First-principles data

Task: estimate the optB88-vdW result for substitutional tellurium on the bismuth site (Te_Bi) in In₃Bi₃Se₈ [R-3m] (1/6 substitution).
Answer: D(E) averaged from about 0.4 eV below to about 0.4 eV above EF 0.260 states/eV per atom

Q: What does HSE12 give for a neutral Si-on-W antisite in TiWSi [Pnma] (24-atom cell)?
A: The D(E) averaged from about 0.4 eV below to about 0.4 eV above EF is 0.303 states/eV per atom.

Q: What does HSE06 give for substitutional antimony on the silicon site (Sb_Si) (site 3 of 5) in Sn₆GeSi₅ [Pm] (1/10 substitution)?
A: The D(E) averaged from about 0.4 eV below to about 0.4 eV above EF is 0.134 states/eV per atom.

Task: estimate the PBEsol result for substitutional lead on the indium site (Pb_In) (11-fold site) in BaAu₄In₆ [P-6m2] (1/18 substitution) (remark: doubtful).
Answer: D(E) averaged from about 0.4 eV below to about 0.4 eV above EF 0.389 states/eV per atom

Q: What does GAM give for substitutional niobium on the titanium site (Nb_Ti) in TiRuPtAl [P4mm] (1/8 substitution)?
A: The D(E) averaged from about 0.4 eV below to about 0.4 eV above EF is 0.693 states/eV per atom.

Task: estimate the mBEEF result for a neutral Ga interstitial in Mg2PdGa8 [P4/mmm] (33-atom cell).
Answer: D(E) averaged from about 0.4 eV below to about 0.4 eV above EF 0.344 states/eV per atom

Q: What does HSE06 give for Ni₂Zn₃Sn₂ [P6₃/mmc]?
A: The D(E) averaged from about 0.4 eV below to about 0.4 eV above EF is 0.203 states/eV per atom.

Q: What does HSEsol give for substitutional platinum on the cobalt site (Pt_Co) (next to 6 Fe and 2 Mn) in MnFe₅Co₆ [C2/m] (1/12 substitution)?
A: The D(E) averaged from about 0.4 eV below to about 0.4 eV above EF is 0.141 states/eV per atom, the degree of spin polarisation around EF is 68.97 %, the total spin moment ms of the cell is 58.89 μB and the largest single-site spin moment (m_max) is 3.696 μB.